Computed values

vacuum-separated Hf0.5Zr0.5O2 (011) slab containing 8 cation planes and constructed from the non-centrosymmetric orthorhombic structure (space group Pca2_1), polar axis c, Hf and Zr in alternate planes, with 1 × (O replaced by NH) on each face per 37 Å² cell by r2SCAN+rVV10 (remark: not checked against measurements; it may have no barrier to the lower form; only metastable) -> mean bond length in cation layer 7 (counted from the polarization's positive face) 2.147 Å, mean bond length in cation layer 8 (counted from the polarization's positive face) 2.092 Å